DFT results

PET-OMat-S (machine-learned potential) predicts that ordered Mg₀.₃₇₅Zn₀.₆₂₅S₀.₁₂₅Se₀.₈₇₅ (Pm, #6) (-3% isotropic strain within the (010) plane) has an energy relative to the unstrained cell of 13.32 meV/atom and a mean in-plane stress, positive in tension of -2.926 GPa.